## reaction cyclo[C(CH2CH3)(Si)CHCHCHCH]* → (EtCp)* + Si* on Co/Si-terminated CoSi2(110)
harmonic transition-state theory on rev-vdW-DF2 results
remark: this method missed its lab check on barriers
log10 of the forward rate constant in s⁻¹ at 200 °C: 6.4
log10 of the forward rate constant in s⁻¹ at 300 °C: 7.5
log10 of the forward rate constant in s⁻¹ at 400 °C: 8.3
lg(k_rev/s⁻¹) at 300 °C, site-normalised, unit coverages: 7.5

## the reaction CCHCCCHCHCC* → CHCCCHCHCC* + C* on Rh(100)
harmonic transition-state theory on r2SCAN+rVV10//rev-vdW-DF2 results
remark: the same calculation in rev-vdW-DF2 missed its lab check on barriers; close to its periodic image, so may depend on the cell's size
log10 of the forward rate constant in s⁻¹ at 200 °C: 3.6
log10 of the forward rate constant in s⁻¹ at 300 °C: 5.2
log10 of the forward rate constant in s⁻¹ at 400 °C: 6.3
lg(k_rev/s⁻¹) at 300 °C, site-normalised, unit coverages: -2.1

## reaction Ir(MeCp)(cod)* → Ir(cyclo[C(CH2)CHCHCHCH])(cod)* + H* on Ir(211) precovered with 7.7 CO per nm², 1.82 nm² cell, cod: 1,5-cyclooctadiene
harmonic transition-state theory on rev-vdW-DF2 results
remark: this method missed its lab check on clean surfaces' barriers; may be too fast, as any rise to the separated fragments isn't counted
log10 of the forward rate constant in s⁻¹ at 200 °C: 7.9
log10 of the forward rate constant in s⁻¹ at 300 °C: 8.8
log10 of the forward rate constant in s⁻¹ at 400 °C: 9.4

## the reaction AlClI3* → AlI3* + Cl* on Al-terminated D023-ZrAl3(110)
harmonic transition-state theory on r2SCAN+rVV10//rev-vdW-DF2 results
remark: the same calculation in rev-vdW-DF2 missed its lab check on barriers; an earlier saddle may be higher
log10 of the forward rate constant in s⁻¹ at 200 °C: 4.1
log10 of the forward rate constant in s⁻¹ at 300 °C: 5.6
log10 of the forward rate constant in s⁻¹ at 400 °C: 6.6
lg(k_rev/s⁻¹) at 300 °C, site-normalised, unit coverages: -4.0

## the reaction (CH3)2NNH2* → CH3N(CH2)NH2* + H* on Ru(0001) precovered with 0.6 cymene per nm², 1.59 nm² cell, cymene: p-cymene
harmonic transition-state theory on rev-vdW-DF2 results
remark: this method missed its lab check on clean surfaces' barriers; may be too fast, as any rise to the separated fragments isn't counted
log10 of the forward rate constant in s⁻¹ at 200 °C: 7.6
log10 of the forward rate constant in s⁻¹ at 300 °C: 8.5
log10 of the forward rate constant in s⁻¹ at 400 °C: 9.1

## reaction Mo(PhEt)2* + O* → Mo(cyclo[C(CHCH3)CHCHCHCHCH])(PhEt)* + OH* on Mo(321) precovered with 7.8 O per nm², 1.67 nm² cell, PhEt: ethylbenzene
harmonic transition-state theory on r2SCAN+rVV10//rev-vdW-DF2 results
remark: the same calculation in rev-vdW-DF2 missed its lab check on clean surfaces' barriers; a pose with a barely broken bond is lower; an adsorbate's ring lies on the surface, and has nearly left its metal; an adsorbed state may be short-lived; the layer rearranges into a higher form than its reference, and a lower one may exist; the barrier may be far too high, as the path may not begin at the reactant's lowest pose; only an estimate, as no saddle converged; may be too fast, as any rise to the separated fragments isn't counted
200 °C forward rate constant per site at unit coverages, log10(k/s⁻¹): -8.3
300 °C forward rate constant per site at unit coverages, log10(k/s⁻¹): -4.7
400 °C forward rate constant per site at unit coverages, log10(k/s⁻¹): -2.1

## the reaction MoF5* → MoF4* + F* on Si-terminated tetragonal MoSi2(112) precovered with 16.9 Si per nm², 1.24 nm² cell
harmonic transition-state theory on RPBE//rev-vdW-DF2 results
remark: the surface itself rearranges; the layer rearranges into a lower form than its reference; an adsorbed state may be short-lived; a ligand has nearly left the adsorbed molecule; the layer has a lower arrangement that the search missed; counts from the reactant's rearranged layer; no saddle, as the path falls straight to the products; may be too fast, as any rise to the separated fragments isn't counted
log10 of the forward rate constant in s⁻¹ at 200 °C: 12.5
log10 of the forward rate constant in s⁻¹ at 300 °C: 12.4
log10 of the forward rate constant in s⁻¹ at 400 °C: 12.4